Calculated properties

[learned potential, on a structure that it relaxed and DFT didn't] Cr₃Be₃C(111) (No. 227): adsorption energy of Cl by a learned potential, on a structure that it relaxed and DFT didn't = -2.28 eV, adsorption energy of OH by a learned potential, on a structure that it relaxed and DFT didn't = -1.91 eV, adsorption energy of Cl less that of OH by a learned potential, on a structure that it relaxed and DFT didn't = -0.38 eV
[learned potential, on a structure that it relaxed and DFT didn't] Mg3Ag (P63/mmc), (0001) surface: adsorption energy of Cl by a learned potential, on a structure that it relaxed and DFT didn't = -2.08 eV, adsorption energy of OH by a learned potential, on a structure that it relaxed and DFT didn't = -1.98 eV, adsorption energy of Cl less that of OH by a learned potential, on a structure that it relaxed and DFT didn't = -0.09 eV
[learned potential, on a structure that it relaxed and DFT didn't] Ba₃InAs₃(100) (No. 62): adsorption energy of Cl by a learned potential, on a structure that it relaxed and DFT didn't = -1.96 eV, adsorption energy of CO by a learned potential, on a structure that it relaxed and DFT didn't = -0.35 eV, adsorption energy of Cl less that of CO by a learned potential, on a structure that it relaxed and DFT didn't = -1.62 eV